Calculated properties

Zr3Cu (space group Pm-3m, No. 221) by r2SCAN => volume 19.9 Å³ per atom
copper (Cu) (space group Fm-3m, No. 225) by vdW-DF => bulk modulus 126 GPa [lab value: bulk modulus = 137.8 GPa]